First-principles data

GGA-PBEsol run on perovskite SrTiO3 supercell of 4 formula units with 1 Ti replaced by Sc and 1 H added interstitially, lowest-energy config. found, stress = 0, SG P1, pseudocubic a ≤ b ≤ c (remark: not checked against measurements; omits the quantum motion that keeps real SrTiO3 non-polar; includes local shifts around the defects) finished: mean polar off-centring of titanium along the a axis = 0.003 Å, polar displacement parallel to b averaged over titanium sites = 0.046 Å, average c-axis polar displacement of titanium atoms = 0.103 Å
r²SCAN+rVV10 run on perovskite SrTiO3, (111) film clamped to the lattice of BaSnO3, space group Cc, pseudocubic axes a ≤ b ≤ c (remark: not checked against measurements; omits the quantum motion that keeps real SrTiO3 non-polar) finished: mean polar off-centring of titanium along the a axis = 0.171 Å, polar displacement parallel to b averaged over titanium sites = 0.139 Å, average c-axis polar displacement of titanium atoms = 0.138 Å
r²SCAN+rVV10 run on perovskite CaTiO3, (001) film clamped to the lattice of SrMoO3, space group Pmn21, pseudocubic axes a ≤ b (remark: not checked against measurements) finished: mean polar off-centring of titanium along the a axis = 0.151 Å, polar displacement parallel to b averaged over titanium sites = 0.151 Å, average c-axis polar displacement of titanium atoms = 0.000 Å
r²SCAN+rVV10 run on anatase TiO2 with 1 Si for Ti in 8 formula units, (101) film at +2% biaxial strain, space group Cm, the ideal anatase cell's axes (remark: not checked against measurements; includes local shifts around the defects) finished: mean polar off-centring of titanium along the a axis = 0.003 Å, polar displacement parallel to b averaged over titanium sites = 0.000 Å, average c-axis polar displacement of titanium atoms = 0.010 Å, P_ionic from formal oxidation states = 1.7 μC/cm2
GGA-PBEsol run on rutile TiO2 with 1 Sr for Ti and 1 O vacancy in 16 formula units, lowest arrangement found, stress-free, space group Cm, the ideal rutile cell's axes a ≤ b (remark: not checked against measurements; the rutile cell is partly reconstructed; the rutile cell can't hold a distortion that may lower it; undoped rutile TiO2 comes out much too soft; includes local shifts around the defects) finished: mean polar off-centring of titanium along the a axis = 0.004 Å, polar displacement parallel to b averaged over titanium sites = 0.004 Å, average c-axis polar displacement of titanium atoms = 0.059 Å
LDA run on Zn-substituted anatase TiO2 with 1 Zn on the Ti sublattice and 1 vacancy on the O sublattice per 8 f.u., lowest-energy ordering found, mechanically free, monoclinic Cm, ideal anatase axes chosen so that a ≤ b (remark: not checked against measurements; an anion lies between two sites, so this means little; includes local shifts around the defects) finished: mean polar off-centring of titanium along the a axis = 0.000 Å, polar displacement parallel to b averaged over titanium sites = 0.010 Å, average c-axis polar displacement of titanium atoms = 0.012 Å
r²SCAN+rVV10 run on perovskite SrTiO3:Ba (1 Ba_Sr per 4 f.u.), (001) film clamped to the lattice of SrVO3, space group Cmm2, pseudocubic axes a ≤ b (remark: not checked against measurements; for one orientation of the dopants; omits the quantum motion that keeps real SrTiO3 non-polar; includes local shifts around the defects) finished: mean polar off-centring of titanium along the a axis = 0.000 Å, polar displacement parallel to b averaged over titanium sites = 0.000 Å, average c-axis polar displacement of titanium atoms = 0.174 Å
LDA run on PbTiO3 crystallized in a perovskite lattice, biaxially strained (001) film, ε = +3%, Amm2 structure, pseudocubic axes a_pc ≤ b_pc (remark: not checked against measurements; functionals give different space groups) finished: mean polar off-centring of titanium along the a axis = 0.218 Å, polar displacement parallel to b averaged over titanium sites = 0.218 Å, average c-axis polar displacement of titanium atoms = 0.000 Å
r²SCAN+rVV10 run on anatase polymorph of TiO2 with 2 La and 1 W incorporated substitutionally at Ti sites for every 8 formula units, lowest-energy configuration found, zero stress, space group P1, axes of the ideal anatase cell with a ≤ b (remark: not checked against measurements; the anatase cell is probably only metastable; the anatase cell is partly reconstructed; includes local shifts around the defects) finished: mean polar off-centring of titanium along the a axis = 0.012 Å, polar displacement parallel to b averaged over titanium sites = 0.186 Å, average c-axis polar displacement of titanium atoms = 0.053 Å, P_ionic from formal oxidation states = 9.6 μC/cm2
r²SCAN+rVV10 run on rutile-structured TiO2 with 2 yttrium substituted for titanium and 1 missing oxygen atom per 8 formula units, most stable configuration found, (110)-oriented film, 0% in-plane biaxial strain, Imm2 symmetry, axes of the ideal rutile cell (a ≤ b) (remark: not checked against measurements; for one orientation of the dopants; undoped rutile TiO2 comes out much too soft; includes local shifts around the defects) finished: mean polar off-centring of titanium along the a axis = 0.082 Å, polar displacement parallel to b averaged over titanium sites = 0.082 Å, average c-axis polar displacement of titanium atoms = 0.000 Å, P_ionic from formal oxidation states = 10.5 μC/cm2
r²SCAN+rVV10 run on perovskite CaTiO3 supercell of 8 formula units with 1 Ti replaced by Mg and 1 O removed, lowest-energy config. found, stress = 0, SG P1, pseudocubic a ≤ b ≤ c (remark: not checked against measurements; includes local shifts around the defects) finished: mean polar off-centring of titanium along the a axis = 0.006 Å, polar displacement parallel to b averaged over titanium sites = 0.047 Å, average c-axis polar displacement of titanium atoms = 0.013 Å
LDA run on TiO2 in the rutile structure with Te occupying 3 of the Ti sites in 8 formula units, one quasi-random supercell, fully relaxed lattice, C2 symmetry, parent rutile axes a ≤ b (remark: not checked against measurements; undoped rutile TiO2 comes out much too soft; includes local shifts around the defects) finished: mean polar off-centring of titanium along the a axis = 0.149 Å, polar displacement parallel to b averaged over titanium sites = 0.149 Å, average c-axis polar displacement of titanium atoms = 0.000 Å
r²SCAN+rVV10 run on anatase TiO2 with 1 Sc for Ti and 1 interstitial H in 16 formula units, lowest arrangement found, stress-free, space group Pm, the ideal anatase cell's axes a ≤ b (remark: not checked against measurements; includes local shifts around the defects) finished: mean polar off-centring of titanium along the a axis = 0.013 Å, polar displacement parallel to b averaged over titanium sites = 0.000 Å, average c-axis polar displacement of titanium atoms = 0.005 Å, P_ionic from formal oxidation states = 1.3 μC/cm2
GGA-PBEsol run on rutile TiO2 with 2 Ga for Ti and 1 O vacancy in 12 formula units, lowest arrangement found, stress-free, space group Pmm2, the ideal rutile cell's axes a ≤ b (remark: not checked against measurements; its symmetry isn't settled; undoped rutile TiO2 comes out much too soft; includes local shifts around the defects) finished: mean polar off-centring of titanium along the a axis = 0.003 Å, polar displacement parallel to b averaged over titanium sites = 0.003 Å, average c-axis polar displacement of titanium atoms = 0.000 Å
LDA run on CdTiO3 crystallized in a perovskite lattice, stress-free, space group Pna21, pseudocubic axes a ≤ b ≤ c (remark: not checked against measurements) finished: mean polar off-centring of titanium along the a axis = 0.000 Å, polar displacement parallel to b averaged over titanium sites = 0.000 Å, average c-axis polar displacement of titanium atoms = 0.067 Å
LDA run on TiO2 in the rutile structure with Te occupying 2 of the Ti sites in 8 formula units, single SQS, zero stress, space group Cm, ideal rutile axes with a ≤ b (remark: not checked against measurements; undoped rutile TiO2 comes out much too soft; includes local shifts around the defects) finished: mean polar off-centring of titanium along the a axis = 0.015 Å, polar displacement parallel to b averaged over titanium sites = 0.015 Å, average c-axis polar displacement of titanium atoms = 0.101 Å